Calculated properties

According to DFT-PBE, ordered In0.5Al0.5P0.5Sb0.5(11-20) (P3m1) (6.4 Å film) has a valence band maximum below the vacuum level of 4.9 eV. At the RPBE level, Bi2Si3O9 (P6_3/m) shows a calculated largest energy gap near the Fermi level of 3.199 eV and a calculated highest occupied to lowest unoccupied eigenvalue gap of 3.199 eV. At the PET-OMAD-S (machine-learned potential) level, ordered Sn0.25Si0.75 (Fmm2) shows an atomic volume of 24 Å³/atom. At the Stillinger-Weber (force field) level, a 2D sheet of ordered Mo0.25W0.75S2 (remark: doubtful: the cell and its end members may not have kept one structure) shows a mixing energy relative to isostructural MoS2 and WS2 sheets of 0.052 meV per atom. According to DFT-PBE, FeCoNi (P3m1) has a cell length a of 2.501 angstrom and a c of 6.204 angstrom. According to DFT-PBE, CoNiGeSi(110) (Pmm2) (9.0 Å film) has a work function of 4.7 eV. At the DFT-PBE level, the (100) surface of ZrO2 (P42/nmc) (9.0 Å film) (remark: doubtful: it includes the strain energy of another functional's geometry) shows a surface energy γ of 1.3 J/m². Experiment gives ZrO2 (tetragonal, P42/nmc) a mean surface energy of 0.9 J/m² (powder, nanostructure, surface enthalpy, nanocrystalline, area from XRD crystallite size, oxide melt solution calorimetry). According to DFT-PBE, As substituting for Zn in Mg2ZnSSe2 (I-4m2) (20% As) has a calculated largest energy gap near the Fermi level of 1.345 eV and a calculated highest occupied to lowest unoccupied eigenvalue gap of 0.374 eV. According to PBE+D3(BJ), a 2D sheet of Sc2Te3 (scandium(III) telluride) (R-3m) (1 layer) has a cleaving energy of 0.4 J/m². At the DFT-PBEsol level, the (001) surface plane of Pt (platinum) (7.8 Å film) shows a DOS near EF (about ±0.2 eV) of 1.734 states/eV per atom. At the DFT-PBEsol level, CaPdAuSi2 (F222) shows a DOS near EF (about ±0.4 eV) of 0.416 states/eV per atom and an enthalpy of mixing ΔH_mix from the I4/mmm end members CaPd2Si2 and CaAu2Si2 of 3.471 meV per atom. At the DFT-PBEsol level, a (0001) slab of NbSi2 (niobium disilicide) (about 9 Å thick, with Mo for the outermost Nb) shows an avg. NN distance rNN of 2.510 angstrom, a vertical height h between the lowest and highest atoms of 6.613 angstrom and a substituent–host nearest-neighbor distance in the film of 2.438 angstrom.